Relaxed structures from a DFT study of a neutral Al atom on Ga's site in clean GaP(001)-2×4 with mixed dimers

They can include metastable forms and reference structures, such as a clean host or a free molecule. Learned potentials proposed many of the starting structures, and made any amorphous part.

A slab (AlGa81H24P82), relaxed in r2SCAN+rVV10 with the first 56 atoms held:
188
Lattice="15.3776 0 0 0 15.3776 0 0 0 27.5" pbc="T T F"
H 0.835 0 6
H 3.01 0 6
H 6.854 0 6
H 8.524 0 6
H 10.698 0 6
H 14.543 0 6
H 3.01 3.844 6
H 4.679 3.844 6
H 6.854 3.844 6
H 10.698 3.844 6
H 12.368 3.844 6
H 14.543 3.844 6
H 0.835 7.689 6
H 3.01 7.689 6
H 6.854 7.689 6
H 8.524 7.689 6
H 10.698 7.689 6
H 14.543 7.689 6
H 3.01 11.533 6
H 4.679 11.533 6
H 6.854 11.533 6
H 10.698 11.533 6
H 12.368 11.533 6
H 14.543 11.533 6
P 1.922 0 6.929
P 5.767 0 6.929
P 9.611 0 6.929
P 13.455 0 6.929
P 1.922 3.844 6.929
P 5.767 3.844 6.929
P 9.611 3.844 6.929
P 13.455 3.844 6.929
P 1.922 7.689 6.929
P 5.767 7.689 6.929
P 9.611 7.689 6.929
P 13.455 7.689 6.929
P 1.922 11.533 6.929
P 5.767 11.533 6.929
P 9.611 11.533 6.929
P 13.455 11.533 6.929
Ga 1.922 1.922 8.288
Ga 5.767 1.922 8.288
Ga 9.611 1.922 8.288
Ga 13.455 1.922 8.288
Ga 1.922 5.767 8.288
Ga 5.767 5.767 8.288
Ga 9.611 5.767 8.288
Ga 13.455 5.767 8.288
Ga 1.922 9.611 8.288
Ga 5.767 9.611 8.288
Ga 9.611 9.611 8.288
Ga 13.455 9.611 8.288
Ga 1.922 13.455 8.288
Ga 5.767 13.455 8.288
Ga 9.611 13.455 8.288
Ga 13.455 13.455 8.288
P 0.018 1.944 9.645
P 3.85 1.889 9.649
P 7.707 1.948 9.639
P 0.018 5.742 9.642
P 7.706 5.74 9.639
P 0.018 9.633 9.645
P 3.85 9.58 9.649
P 7.707 9.638 9.639
P 0.018 13.431 9.642
P 7.706 13.429 9.639
P 11.563 1.891 9.651
P 3.852 5.799 9.651
P 11.562 5.799 9.653
P 11.563 9.58 9.651
P 3.852 13.488 9.651
P 11.561 13.488 9.652
Ga 7.728 -0.001 10.977
Ga 11.643 0.002 11.049
Ga 0.081 3.844 11.015
Ga 3.852 3.842 10.981
Ga 7.771 3.843 11.017
Ga 11.602 3.844 10.984
Ga 0.039 7.686 10.991
Ga 3.896 7.691 11.049
Ga 7.729 7.69 10.975
Ga 11.643 7.691 11.049
Ga 0.081 11.533 11.015
Ga 3.854 11.533 10.983
Ga 7.77 11.534 11.018
Ga 11.602 11.533 10.984
Ga 0.039 15.375 10.991
Ga 3.896 0.001 11.05
P 9.671 0.003 12.331
P 5.799 3.84 12.309
P 9.697 3.843 12.347
P 9.671 7.692 12.331
P 5.8 11.534 12.311
P 9.697 11.532 12.347
P 5.826 0.002 12.367
P 1.955 3.846 12.399
P 13.542 3.847 12.365
P 1.94 7.684 12.395
P 5.827 7.695 12.366
P 13.556 7.685 12.428
P 1.955 11.535 12.398
P 13.542 11.536 12.364
P 1.94 15.373 12.395
P 13.556 15.374 12.428
Ga 5.822 1.94 13.693
Ga 9.671 1.924 13.694
Al 5.806 5.748 13.684
Ga 9.689 5.767 13.685
Ga 5.822 9.635 13.693
Ga 9.671 9.613 13.694
Ga 5.808 13.437 13.684
Ga 9.685 13.456 13.684
Ga 1.925 1.928 13.761
Ga 13.567 1.947 13.761
Ga 13.565 5.74 13.775
Ga 1.923 5.757 13.777
Ga 1.925 9.618 13.761
Ga 13.567 9.635 13.76
Ga 1.928 13.446 13.776
Ga 13.565 13.429 13.775
P 3.883 1.941 15.038
P 11.61 1.941 15.038
P 7.747 1.956 15.033
P 7.75 5.744 14.991
P 3.883 9.631 15.038
P 7.747 9.646 15.032
P 11.61 9.63 15.038
P 7.747 13.435 14.992
P 3.881 5.739 15.059
P 11.61 5.74 15.056
P 3.886 13.428 15.056
P 11.608 13.429 15.055
P 0.058 1.938 15.237
P 0.058 9.627 15.236
P 0.056 5.755 15.256
P 0.058 13.444 15.255
Ga 3.882 0.006 16.344
Ga 11.622 0.006 16.345
Ga 3.879 7.696 16.346
Ga 7.747 7.678 16.306
Ga 11.622 7.695 16.345
Ga 7.746 15.367 16.306
Ga 3.937 3.826 16.446
Ga 11.547 3.827 16.444
Ga 7.752 3.876 16.41
Ga 3.939 11.516 16.444
Ga 11.547 11.517 16.442
Ga 7.75 11.565 16.408
Ga 0.055 0.012 16.637
Ga 0.055 7.702 16.637
Ga 0.06 3.837 16.68
Ga 0.062 11.526 16.679
P 5.824 7.646 17.621
P 9.673 7.647 17.616
P 5.824 15.334 17.621
P 9.673 15.335 17.615
P 5.88 3.874 17.804
P 9.614 3.872 17.811
P 5.88 11.562 17.803
P 9.613 11.563 17.808
P 2.083 0.04 17.966
P 13.413 0.04 17.973
P 2.096 3.813 18.024
P 13.395 3.813 18.015
P 2.082 7.731 17.968
P 13.413 7.729 17.973
P 2.098 11.503 18.021
P 13.395 11.503 18.014
Ga 3.132 5.793 18.841
Ga 12.36 5.791 18.842
Ga 3.133 13.481 18.84
Ga 12.36 13.479 18.841
Ga 5.944 1.842 19.032
Ga 9.552 1.838 19.033
Ga 3.275 1.902 18.988
Ga 12.22 1.904 18.989
Ga 5.945 9.531 19.032
Ga 9.554 9.529 19.033
Ga 3.276 9.592 18.99
Ga 12.219 9.594 18.986
Ga 5.634 5.823 19.21
Ga 9.858 5.826 19.21
Ga 5.634 13.511 19.21
Ga 9.859 13.514 19.21
Ga 7.745 6.792 20.137
Ga 7.745 14.479 20.136
P 7.747 1.435 20.535
P 7.748 9.126 20.535

A slab (AlGa81H24P82), relaxed in r2SCAN+rVV10 with the first 56 atoms held:
188
Lattice="15.3776 0 0 0 15.3776 0 0 0 27.5" pbc="T T F"
H 0.835 0 6
H 3.01 0 6
H 6.854 0 6
H 8.524 0 6
H 10.698 0 6
H 14.543 0 6
H 3.01 3.844 6
H 4.679 3.844 6
H 6.854 3.844 6
H 10.698 3.844 6
H 12.368 3.844 6
H 14.543 3.844 6
H 0.835 7.689 6
H 3.01 7.689 6
H 6.854 7.689 6
H 8.524 7.689 6
H 10.698 7.689 6
H 14.543 7.689 6
H 3.01 11.533 6
H 4.679 11.533 6
H 6.854 11.533 6
H 10.698 11.533 6
H 12.368 11.533 6
H 14.543 11.533 6
P 1.922 0 6.929
P 5.767 0 6.929
P 9.611 0 6.929
P 13.455 0 6.929
P 1.922 3.844 6.929
P 5.767 3.844 6.929
P 9.611 3.844 6.929
P 13.455 3.844 6.929
P 1.922 7.689 6.929
P 5.767 7.689 6.929
P 9.611 7.689 6.929
P 13.455 7.689 6.929
P 1.922 11.533 6.929
P 5.767 11.533 6.929
P 9.611 11.533 6.929
P 13.455 11.533 6.929
Ga 1.922 1.922 8.288
Ga 5.767 1.922 8.288
Ga 9.611 1.922 8.288
Ga 13.455 1.922 8.288
Ga 1.922 5.767 8.288
Ga 5.767 5.767 8.288
Ga 9.611 5.767 8.288
Ga 13.455 5.767 8.288
Ga 1.922 9.611 8.288
Ga 5.767 9.611 8.288
Ga 9.611 9.611 8.288
Ga 13.455 9.611 8.288
Ga 1.922 13.455 8.288
Ga 5.767 13.455 8.288
Ga 9.611 13.455 8.288
Ga 13.455 13.455 8.288
P 0.017 1.943 9.644
P 3.851 1.889 9.649
P 7.706 1.949 9.64
P 0.017 5.742 9.643
P 7.706 5.74 9.639
P 0.017 9.634 9.644
P 3.851 9.58 9.649
P 7.706 9.638 9.64
P 0.017 13.431 9.643
P 7.706 13.429 9.639
P 11.562 1.891 9.651
P 3.852 5.799 9.651
P 11.561 5.799 9.653
P 11.562 9.58 9.651
P 3.852 13.488 9.651
P 11.561 13.488 9.653
Ga 7.727 -0.001 10.976
Ga 11.643 0.002 11.049
Ga 0.081 3.843 11.014
Ga 3.855 3.842 10.981
Ga 7.771 3.845 11.017
Ga 11.602 3.844 10.984
Ga 0.037 7.688 10.988
Ga 3.897 7.691 11.048
Ga 7.727 7.688 10.976
Ga 11.643 7.69 11.05
Ga 0.081 11.534 11.016
Ga 3.854 11.533 10.983
Ga 7.77 11.534 11.017
Ga 11.602 11.533 10.984
Ga 0.039 15.375 10.991
Ga 3.896 0.001 11.05
P 9.67 0.004 12.331
P 5.801 3.843 12.311
P 9.697 3.844 12.347
P 9.67 7.692 12.331
P 5.8 11.532 12.311
P 9.696 11.532 12.347
P 5.826 0.003 12.366
P 1.957 3.845 12.398
P 13.542 3.846 12.365
P 1.94 7.687 12.393
P 5.827 7.692 12.366
P 13.556 7.685 12.429
P 1.955 11.537 12.399
P 13.541 11.535 12.365
P 1.94 15.372 12.395
P 13.556 15.374 12.429
Ga 5.822 1.942 13.693
Ga 9.671 1.925 13.693
Ga 5.811 5.748 13.684
Ga 9.687 5.767 13.684
Ga 5.821 9.631 13.693
Ga 9.671 9.613 13.693
Ga 5.807 13.437 13.683
Ga 9.686 13.456 13.684
Ga 1.926 1.927 13.761
Ga 13.567 1.946 13.761
Ga 13.564 5.74 13.777
Al 1.925 5.759 13.778
Ga 1.925 9.62 13.76
Ga 13.567 9.635 13.761
Ga 1.928 13.446 13.776
Ga 13.565 13.429 13.775
P 3.884 1.941 15.038
P 11.609 1.941 15.038
P 7.746 1.957 15.032
P 7.748 5.747 14.993
P 3.884 9.63 15.038
P 7.746 9.646 15.032
P 11.609 9.63 15.038
P 7.746 13.436 14.992
P 3.888 5.737 15.055
P 11.608 5.74 15.056
P 3.886 13.428 15.055
P 11.608 13.429 15.055
P 0.057 1.937 15.238
P 0.057 9.626 15.237
P 0.056 5.754 15.263
P 0.058 13.443 15.255
Ga 3.882 0.006 16.344
Ga 11.621 0.006 16.345
Ga 3.883 7.694 16.344
Ga 7.744 7.678 16.307
Ga 11.621 7.695 16.346
Ga 7.745 15.367 16.307
Ga 3.942 3.826 16.445
Ga 11.546 3.828 16.442
Ga 7.749 3.876 16.408
Ga 3.94 11.516 16.442
Ga 11.546 11.517 16.441
Ga 7.749 11.565 16.407
Ga 0.055 0.011 16.635
Ga 0.052 7.703 16.64
Ga 0.058 3.835 16.684
Ga 0.061 11.526 16.679
P 5.823 7.647 17.622
P 9.672 7.646 17.616
P 5.823 15.334 17.621
P 9.672 15.334 17.615
P 5.881 3.874 17.806
P 9.613 3.874 17.809
P 5.879 11.564 17.803
P 9.613 11.564 17.807
P 2.082 0.038 17.965
P 13.413 0.038 17.973
P 2.097 3.814 18.023
P 13.393 3.813 18.018
P 2.082 7.728 17.966
P 13.412 7.729 17.976
P 2.097 11.503 18.021
P 13.394 11.503 18.014
Ga 3.131 5.792 18.84
Ga 12.361 5.79 18.842
Ga 3.131 13.481 18.84
Ga 12.361 13.479 18.841
Ga 5.947 1.843 19.032
Ga 9.548 1.84 19.03
Ga 3.278 1.901 18.979
Ga 12.215 1.902 18.98
Ga 5.948 9.534 19.031
Ga 9.55 9.531 19.03
Ga 3.279 9.591 18.979
Ga 12.215 9.594 18.979
Ga 5.633 5.824 19.212
Ga 9.858 5.826 19.211
Ga 5.634 13.512 19.212
Ga 9.859 13.515 19.211
Ga 7.745 6.789 20.14
Ga 7.746 14.476 20.14
P 7.748 1.434 20.536
P 7.748 9.125 20.536
